InN (+3% shear strain between [1-100] and [0001]) was studied in OFR2, where its energy relative to the unstrained cell equals 2.002 meV/atom and its shear stress equals 1.392 GPa.